DFT results

| Compound | Space group | Theory | Calculated band gap [eV] |
|---|---|---|---|
| AlNbN2 | P63/mmc, No. 194 | r²SCAN | 1.07 |
| LiTiRhGe | F-43m, No. 216 | r²SCAN | 1.31 |
| TlIn2O3(OH)3 | Pmn21, No. 31 | HSE06+D3 | 2.67 |
| Zn2Si3O8 | P4332, No. 212 | HSE | 6.13 |
| CaTe2O7 | Imma, No. 74 | HSE | 2.49 |
| CsRbCd2BrCl5 | Pmc21, No. 26 | HSE | 3.13 |
| Rb2MgZnF6 | P4/mmm, No. 123 | DD-r2SCANH with spin-orbit coupling | 10.72 |
| LiHF2 (lithium bifluoride) | R-3m, No. 166 | GW (G0W0@r2SCAN) | 13.90 |